DFT results

ordered Hf₀.₅Zr₀.₅O₂ (Pc), Oᵢ-Oᵢ associate, polar orthorhombic phase, Hf and Zr in alternate (001) planes, charge +1, spin 1/2, about C1 symmetry, nucleus: Zr with 7 O at 2.04 to 2.25 Å, 2.18 Å from the atom with the most spin by r2SCAN on HSE06 geometries (remark: this charge is never the stable one; the isotropic part is numerically unsure by about 3 MHz; the isotropic part lacks core polarization; in a test radical the isotropic part was over 25% off the all-electron value) → ⁹¹Zr isotropic hyperfine coupling constant 2.40 MHz